First-principles data

groutite (HMnO2)
functional: r2SCAN meta-GGA
maximum site-projected spin moment: 3.135 μB

W2SSe3 [P-6m2], P-6m2 order with 20% unlike pairs
functional: HSE06@PBE
computed band gap Eg: 0.96 eV

Nd2NiSn3 [P6/mmm]
functional: DFT (PBE)
heat of formation: -0.57 eV/atom

Ba6MnBi5 [Pmmn]
functional: DFT (PBE)
net magnetization: 0.36 μB per atom